DFT results

Compound; Space group; Functional; Remark; D_calc [g/cc]
VS2; P-6m2; r2SCAN+rVV10; elastically unstable; 3.32
HfSrS3; R3c; DFT-r2SCAN; -; 5.04
Cu3YbBa2O7; Pmmm; DFT-r2SCAN; -; 7.32
CrSnGeO6; P42nm; r2SCAN+U; -; 6.10
AgCr2S4; C2/m; DFT-r2SCAN; elastically unstable; 4.39
Ag3ScF7; Cm; DFT-r2SCAN; -; 5.39
U2O2IBr; P4mm; r2SCAN+rVV10; -; 8.72
AgGeF5; C2/c; DFT-r2SCAN; -; 4.61
In4Ti2Mg; I4/mmm; DFT-r2SCAN; elastically unstable; 6.21
SnHf; P213; DFT-r2SCAN; elastically unstable; 11
ThCr2Si2-type Pd2SrSb2; -; DFT-r2SCAN; -; 7.59
Au2USi2; I4/mmm; DFT-r2SCAN; -; 12.2